formula; case; theory; remark; d_TS(Mo–N), reacting atoms [angstrom]; d_TS(N–H), reacting atoms [angstrom]; d_TS(Mo–Cl), reacting atoms [angstrom]; d_TS(H–Cl), reacting atoms [angstrom]
a-Si₃N₄ with 4.3 NH₂/nm² and 4.3 NH/nm²; "reaction N-H* + MoO2Cl2 → N-MoO2Cl* + HCl at a full inhibitor layer of CF3COOH (bound by CF3COOH + NH2* → C2O2F3* + NH3; 3.4 per nm²), lateral cell area: 1.16 nm²"; r2SCAN+rVV10; "one patch of a glass that a learned potential made; the slab has a lower form"; 2.02; 1.60; 2.91; 1.39